First-principles data

r2SCAN+rVV10 run on cubic MgO (100)/hexagonal AlN (101̄0) finished: work of separation = 1.39 J/m², shortest distance across = 1.83 Å, interface dipole = -1.55 eV
r2SCAN meta-GGA run on amorphous Ga0.7Ti0.3O1.65 on GaN (remark: a learned potential made the glass) finished: insulator density = 4.317 g/cm³, insulator's optical permittivity = 3.647
r2SCAN+rVV10 run on Fm-3m YSe(100) on Fm-3m PaAs(100) finished: work of separation = 2.00 J/m², shortest distance across = 2.82 Å, contact potential = -0.67 eV
r2SCAN meta-GGA run on Yb3Si5 on CdS(0001) finished: interface energy = -1.09 J/m²
r2SCAN meta-GGA run on a-Ca₀.₆Si₀.₄O₁.₄/4H-SiC insulator-semiconductor interface (remark: a learned potential made the glass) finished: insulator density = 2.735 g/cm³, insulator's optical permittivity = 2.666
r2SCAN+rVV10 with HSE06 band edges run on Ir(111) on MgF2(101) (rutile structure) finished: electron barrier = 4.05 eV
r2SCAN+rVV10 run on tetragonal In (001)/orthorhombic AuSn₄ (010) finished: work of separation = 0.84 J/m², shortest distance across = 2.83 Å, contact potential = -0.34 eV
HSE06 + SOC run on In₀.₈₇₅Al₀.₁₂₅P–In₀.₃₇₅Al₀.₆₂₅P heterointerface on GaAs(001) finished: electron barrier from the first layer into the second = 0.050 eV, hole barrier from the first layer into the second = 0.375 eV, computed first layer's gap = 1.716 eV, computed second layer's gap = 2.141 eV
r2SCAN meta-GGA run on a-Al₂Mg₂O₅/Si insulator-semiconductor interface (remark: a learned potential made the glass; this method failed its lab check) finished: insulator density = 2.834 g/cm³, insulator's optical permittivity = 2.681
r2SCAN with HSE06 band edges run on ErSi contact on GaP (001) (remark: this method failed a lab check: a barrier's change between two contacts on one III–V crystal; this method failed a lab check: a barrier's change between two nitrides or other such compounds on Si or Ge; 4f levels left out) finished: electron barrier = 0.98 eV, hole barrier = 1.25 eV
r2SCAN+rVV10 with HSE06 band edges run on F-43m GaP(110) on F-43m AlP(110) (remark: this method missed its lab check) finished: conduction offset (film less substrate) = 0.62 eV
HSE06 + SOC run on Hg0.4375Mg0.5625Se/CdS0.5625Se0.4375 on GaSb(110) finished: electron barrier from the first layer into the second = -0.023 eV, hole barrier from the first layer into the second = 0.101 eV, computed first layer's gap = 1.479 eV, computed second layer's gap = 1.557 eV
dielectric-dependent PBE0 run on a-Ga₀.₈Hf₀.₂O₁.₃₇N₀.₁₅/Si insulator-semiconductor interface (remark: a learned potential made the glass; this method failed its lab check) finished: computed insulator gap = 4.507 eV
a dielectric-dependent hybrid + SOC run on KNbO₃–PbZr₀.₂₅Hf₀.₇₅O₃ heterointerface on KNbO₃(001) finished: hole barrier from the first layer into the second = -0.757 eV, computed first layer's gap = 2.889 eV, computed second layer's gap = 2.896 eV
r2SCAN meta-GGA run on SbSi on amorphous HfO2 (remark: a learned potential made the glass; this method failed a lab check: effective work function on HfO₂) finished: effective work function = 4.096 eV
r2SCAN+rVV10 with HSE06 band edges run on tetragonal TiAl₃ (101)/hexagonal MnTe (0001) (remark: this method failed a lab check: a barrier's change between two metals on one substrate) finished: electron barrier = 0.91 eV, hole barrier = 0.16 eV